{"compound": "complex of one oxygen vacancy and added NH near the boundary between an amorphous SiO2 film and the underlying amorphous InGaZnO4 (atomistic model 2)", "system": "0.4 Å into the amorphous SiO2 from interface 1", "method": "HSE06", "remark": "one site in one model; shallow levels aren't counted", "charge state stable throughout the band gap of amorphous InGaZnO4 [e]": 0.00}
{"compound": "V_O + Cl near the interface of a-Al2O3 on a-InGaZnO4", "system": "2.0 Å into the amorphous Al2O3 from interface 1", "method": "HSE06", "remark": "one site in one model; shallow levels aren't counted", "charge state stable throughout the band gap of amorphous InGaZnO4 [e]": 1}